{"compound": "the reaction C6H6* + O* → cyclo[CCHCHCHCHCH]* + OH* on Ru(10-11)", "method": "optB88-vdW//rev-vdW-DF2", "remark": "not checked against measurements", "reaction energy for separately adsorbed reactants and products [eV]": 0.54}
{"compound": "CH₂OH* → HCHO* + H* on the Mo/Si-terminated (110) surface of tetragonal MoSi₂", "method": "rev-vdW-DF2", "remark": "this method missed its lab check", "transition-state energy relative to the adsorbed reactant [eV]": 0.66}
{"compound": "adlayer of atomic Pt on Pt(111)", "system": "supercell area of 1.29 nm²", "method": "rev-vdW-DF2", "remark": "not checked against measurements; at best metastable in rev-vdW-DF2; lies above a mixture of thinner and denser layers in rev-vdW-DF2", "average formation energy per adsorbed species at 15.5 per square nanometre, referred to solid platinum [eV]": 0.09}
{"compound": "Al2O3 on In0.5Ga0.5As(110)", "system": "O atom (bonded to 2 Al at 1.79 to 1.82 Å and 1 Ga at 2.02 Å; 0.6 Å into the amorphous Al2O3 from the interface) in a stack", "method": "hybrid DFT (HSE06)", "remark": "one small model of the interface; the alloy is an ordered stand-in", "ground-state O partial charge from intrinsic atomic orbitals [e]": -0.85}
{"compound": "amorphous phase of In-Ga-Zn-O with 4:1:1 cation stoichiometry", "system": "Ga atom (bonded to 5 O; 3.96 Å from the defect) at an O vacancy (charge +2; the missing O was bonded to 2 In and 2 Zn; nearest metals In at 2.0 Å, Zn at 2.4 Å, In at 2.7 Å, Zn at 2.8 Å and In at 3.4 Å)", "method": "HSE06 on r2SCAN geometries", "remark": "such values missed their lab check; a learned potential made the glass; includes a lasting rearrangement of the glass; the sign means little, as η is near 1", "⁷¹Ga QCC (C_Q) [MHz]": 6.7}
{"compound": "SiH₂CH₃_ads → SiHCH₃_ads + H_ads on silicon-terminated Mo₅Si₃(110)", "method": "harmonic transition-state theory on rev-vdW-DF2", "remark": "this method missed its lab check on barriers; the barrier may be too low, as DFT didn't follow the whole path", "log10(k_f/s⁻¹) at 200 °C": 6.7, "log10(k_f/s⁻¹) at 300 °C": 7.8, "log10(k_f/s⁻¹) at 400 °C": 8.6, "log10 k_b (s⁻¹ per site, unit coverages) at 300 °C": 7.1}
{"compound": "SiMe3F adsorbed on bare Ge(100), with buckled dimers (p(2×2))", "system": "non-dissociative adsorption, θ = 0.78 nm⁻²", "method": "ωB97M-V//r2SCAN+rVV10", "remark": "the same calculation in r2SCAN+rVV10 missed its lab check", "adsorption energy (negative if bound) [eV]": -0.72}
{"compound": "gaseous Ir(PMe3)⁻", "system": "singlet, anion of: (trimethylphosphine)iridium", "method": "PBE0-D3(BJ)//ωB97X-D3(BJ)", "remark": "a ground state's spin is unsure; more diffuse functions might bind the anion more; the ion is at best metastable", "relative electronic energy of the triplet (singlet = 0) [eV]": 0.14}
{"compound": "gas-phase dissociative electron attachment e⁻ + ZnH(NEt2) → ZnH + NEt2⁻", "method": "r2SCAN-D4//ωB97X-D3(BJ)", "remark": "not checked against measurements", "E_th (thermochemical, 0 K) [eV]": 2.27}
{"compound": "H-covered Si(001)-2×1, strained by +1.5% in its plane", "system": "reaction H* + H* → H2(g) (recombinative desorption; both atoms leave one Si atom) with both atoms from the first of two neighbouring top atoms that aren't dimerised (SiH-H and SiH-H), 2.44 nm² cell", "method": "rev-vdW-DF2//r2SCAN+rVV10", "remark": "not checked against measurements; includes a rearrangement after desorption", "desorption energy of the gaseous product [eV]": -0.16}
{"compound": "β-Si₃N₄", "system": "interstitial H complexed with interstitial O, total magnetic moment 0 μB for q = +1 and 1 μB for q = 0", "method": "HISS", "remark": "a lower electronic state was found; one charge is never the lowest (negative U); such values missed their lab check", "relaxation energy in charge state +1, from the equilibrium geometry of charge state 0 [eV]": 3.13, "electron–phonon coupling strength (Huang–Rhys factor) in charge state +1, from the geometry of charge state 0": 27, "ħΩ (charge +1, +1/0 configuration coordinate) [meV]": 113, "relaxation energy in charge state 0, from the equilibrium geometry of charge state +1 [eV]": 4.33, "electron–phonon coupling strength (Huang–Rhys factor) in charge state 0, from the geometry of charge state +1": 75, "ħΩ (charge 0, +1/0 configuration coordinate) [meV]": 56}
{"compound": "clean W(110) compared with amorphous TiO₂ with an OH density of 4.1 nm⁻²", "system": "initial uptake of tetrakis(dimethylamido)hafnium after the inhibitor acetic acid (100 Pa; a layer with a one-molecule gap in each cell wherever it stays), at 10 Pa precursor", "method": "transition-state theory on optB88-vdW//r2SCAN+rVV10 (no better than guessing on published processes)", "remark": "r2SCAN+rVV10 missed its lab check on sticking probabilities; first steps on ideal surfaces, not a film's selectivity; one patch of a glass that a learned potential made; this approach missed its lab check on selectivity; uptake on TiO2 may be too high; uptake on W(110) is rough", "log10 of the ratio of the uptake rate on W(110) to that on TiO₂ at 150 °C": -28.1, "log10 of the ratio of the uptake rate on W(110) to that on TiO₂ at 250 °C": -24.8, "log10 of the ratio of the uptake rate on W(110) to that on TiO₂ at 350 °C": -22.4}
{"compound": "interstitial molecular O₂ in amorphous In-Ga-Zn-O with In:Ga:Zn of 2:1:2", "system": "at the edge of a void, where it stays an S = 1 O₂ molecule at net charge 0, one O with no metal neighbor and the other attached to Zn at 2.44 Å", "method": "DFT (r2SCAN)", "remark": "a learned potential made the glass; not checked against measurements, and a related check on crystals missed; one site in one model; includes a lasting rearrangement of the glass; in a larger cell the conduction band may take its electrons", "double acceptor level (−1/−2) below E_c [eV]": -0.05}
{"compound": "orthorhombic (Pca2_1) Hf₀.₅Zr₀.₅O₂(111) ferroelectric capacitor with Ru(0001) electrodes at zero bias", "system": "ordered alloy, 6 cation layers thick, Ru (hcp) strained to the film's in-plane lattice, single up-polarized domain, abrupt interfaces, polarization zero at cubic fluorite, top interface enriched by 1/2 O per topmost cation", "method": "LDA on r2SCAN+rVV10 geometries", "remark": "not checked against measurements; includes any change in the interface's reconstruction", "energy relative to the stoichiometric interface (O₂ reference at 0 K, uncorrected) [eV per O added]": -3.44}
{"compound": "zinc-blende AlAs", "space_group": "F-43m", "system": "Ca on Al's site, in the growth that favours it most, with chemical potentials relative to the elements of -2.56 eV for Ca and -1.21 eV for Al", "method": "r2SCAN with HSE06 band edges + a polaron self-interaction correction", "remark": "not checked against measurements", "defect formation energy at the valence band maximum (q = 0) [eV]": 2.32}
{"compound": "gas-phase abstraction Al(CH3CH(CH3)O)(CH3)2 + CH3 → Al(CH3CH(CH3)O)(CH2)(CH3) + CH4", "method": "PW6B95-D3(BJ)//ωB97X-D3(BJ)", "remark": "the same calculation in ωB97M-V missed its lab check on activation energies", "enthalpy of activation at 298 K (doublet pathway, from separated reactants) [kJ mol⁻¹]": 36.2}
{"compound": "anatase TiO₂ (001) (bulk I41/amd, free-standing slab, 6 cation layers)", "system": "lattice relaxed parallel to the surface, original as-cut areas, both faces bare", "method": "PBEsol on r2SCAN+rVV10 geometries", "remark": "not checked against measurements", "surface energy γ (mean of both faces) [J/m²]": 0.84, "absolute value of the vacuum-level discontinuity across the film [eV]": 0.00}
{"compound": "aqueous cleavage of the Si-N bond of SiF3-NHSiH3 (a cluster model of silicon nitride) by NH2OH (by its O)", "system": "1 M etchant, 3 more waters treated explicitly, associative channel", "method": "DLPNO-CCSD(T)/CBS//B3LYP-D4 plus ωB97M-V/SMD solvation", "remark": "this method missed its lab check; in ωB97M-V/SMD it lies below a neighboring minimum, so is no barrier from that side", "Gibbs energy of the hydrogen-transfer transition state TS5 referenced to infinitely separated reactants at 25 °C [kJ mol⁻¹]": -5.6}
{"compound": "the gas-phase reaction GaMe2(NSi2H6) → GaMe2 + NSi2H6", "system": "NSi2H6: disilylamido", "method": "PBE0-D3(BJ)", "remark": "not checked against measurements", "bond dissociation enthalpy (BDE) at 298 K [kJ mol⁻¹]": 405.7, "entropy of reaction, ΔS_rxn (T = 298 K, P = 1 bar) [J/(mol K)]": 191}
{"compound": "the gas-phase reaction IrCl(PF3)2 → Ir(PF3)2 + Cl", "method": "ωB97M(2)//PBE0-D3(BJ)", "remark": "not checked against measurements", "bond dissociation enthalpy (BDE) at 298 K [kJ mol⁻¹]": 441.8}
{"compound": "splitting of the silicon–nitrogen bond of Si(OH)₂-NH in the Si(OH)₂NH(SiH₂NH) ring, a molecular model of silicon nitride, through H₃O⁺-mediated acid hydrolysis in water", "system": "1 M etchant, 3 more waters treated explicitly, associative channel", "method": "ωB97M-V/C-PCM//B3LYP-D4", "remark": "this method missed its lab check; the change with temperature is unreliable; ωB97M-V's Si-N barriers are far below those from measured etch rates", "per-bond log10 TST rate (rate in s⁻¹) for 1 M etchant at T = 80 °C": 11.5, "per-bond log10 TST rate (rate in s⁻¹) for 1 M etchant at T = 160 °C": 10.2}
{"compound": "amorphous In-Ga-Zn oxide (In:Ga:Zn = 2:1:3)", "system": "In atom (with a share of the trapped electrons; neighbours O at 2.08, 2.20 and 2.32 Å; nearest metal Zn at 2.61 Å; 1.65 Å from the defect) at an O vacancy (charge 0; the missing O was bonded to 2 In and 2 Zn; nearest metals Zn at 1.6 Å, In at 1.7 Å, In at 2.4 Å, Zn at 2.4 Å and Zn at 3.7 Å)", "method": "r2SCAN ΔSCF", "remark": "not checked against measurements; a learned potential made the glass", "indium 3d core-level binding energy minus its mean value in the film without defects [eV]": -0.72}
{"compound": "α-TeO2", "space_group": "P41212", "system": "Ga on Te's site, with chemical potentials relative to the elements of 0 eV for Ga and 0 eV for Te", "method": "r2SCAN with HSE06 band edges", "remark": "a lower state may be missing; not checked against measurements", "defect formation energy at the valence band maximum (q = -2) [eV]": 4.62, "defect formation energy at the valence band maximum (q = -3) [eV]": 8.14}
{"compound": "the reaction RhCl(PF3)2* + B* → Rh(PF3)2* + BCl* on Rh(111)", "method": "harmonic transition-state theory on optB88-vdW//rev-vdW-DF2", "remark": "the same calculation in rev-vdW-DF2 missed its lab check on barriers", "log10 of the site-normalized forward rate constant in s⁻¹ at unit coverages, 200 °C": 8.8, "log10 of the site-normalized forward rate constant in s⁻¹ at unit coverages, 300 °C": 9.6, "log10 of the site-normalized forward rate constant in s⁻¹ at unit coverages, 400 °C": 10.1, "log10 k_b (s⁻¹ per site, unit coverages) at 300 °C": 5.6}
{"compound": "dimethylaluminum chloride on clean RuAl(110)", "system": "non-dissociative adsorption, θ = 1.00 nm⁻²", "method": "rev-vdW-DF2", "remark": "the same calculation in r2SCAN+rVV10 missed its lab check; at best metastable, as a reacted form is lower in r2SCAN+rVV10", "energy of adsorption from one-half of an isolated [(CH3)2AlCl]2 molecule [eV]": -1.30}
{"compound": "bare (111) face of copper", "system": "reaction SiH3(NiPr2) → C6H16NSi* + H* (by C-H scission; SiH3(NiPr2) = (diisopropylamino)silane), supercell area 0.88 nm², p_gas = 10 Pa", "method": "transition-state theory on rev-vdW-DF2//r2SCAN+rVV10", "remark": "this method missed its lab check on sticking probabilities; with estimated vibrations", "base-10 logarithm of the unimolecular rate constant from the adsorbed state in s⁻¹ at 250 °C": 3.5}
{"compound": "structurally rearranged OH-functionalized amorphous Ta₂O₅ that has adsorbed 6.3 HF molecules per square nanometer", "system": "1.27 nm² supercell", "method": "r2SCAN+rVV10", "remark": "a rebuilt layer, which a real surface needn't reach; one patch of a glass that a learned potential made", "VBM of the upper half of the slab vs. vacuum [eV]": -8.24, "lowest unoccupied state in the upper half of the slab, referenced to the vacuum level [eV]": -4.18}
{"compound": "amorphous phase of In-Ga-Zn-O with 1:1:4 cation stoichiometry", "system": "O atom (bonded to 4 Zn; 3.06 Å from the defect) at an O vacancy (charge 0; the missing O was bonded to 1 Ga and 2 Zn; nearest metals Zn at 1.5 Å, Ga at 1.6 Å, Zn at 1.8 Å, Zn at 3.4 Å and In at 3.6 Å)", "method": "DFT (r2SCAN)", "remark": "such values missed their lab check; a learned potential made the glass", "C_Q(¹⁷O) [MHz]": -1.62, "EFG tensor asymmetry": 0.20}
{"compound": "(111) facet of MgO, hydroxylated to 13.1 bridging OH per nm²", "system": "F atom (in C2F3O2; bonded to C; accepting an H bond from O; one of 3 alike) of the adsorbed product of the step OH* + CF3COOH → O2CCF3* + H2O, adsorption density 1.09 nm⁻²", "method": "HSE06 ΔSCF on r2SCAN+rVV10 geometries", "remark": "its lab check passed, but had no case like this; the product may have lower forms", "F 1s core ionization energy (relative to the vacuum level of the surface with no adsorbate, calibrated using one experimental peak) [eV]": 691.83}
{"compound": "gas-phase dissociative ionization e⁻ + GeH2Ph → GeH2⁺ (as loosely held pieces) + Ph + 2 e⁻", "method": "PBE0-D3(BJ)//ωB97X-D3(BJ)", "remark": "not checked against measurements", "E_th (thermochemical, 0 K) [eV]": 11.50}
{"compound": "gaseous RhO⁺", "system": "triplet, cation of: rhodium monoxide", "method": "r2SCAN-D4//ωB97X-D3(BJ)", "remark": "the singlet is spin-contaminated, so the true gap is probably about twice this", "triplet-to-singlet electronic energy change [eV]": 0.36}
{"compound": "gaseous Sb(NEt2)3", "method": "PBE0-D3(BJ)", "d_min(Sb-N), central atom to ligand [Å]": 2.017, "r_max(Sb–N), central atom to ligand [Å]": 2.041, "intrinsic atomic orbital (IAO) charge of the central Sb atom [e]": 1.09, "q(Sb) of the central atom from Bader analysis [e]": 1.61}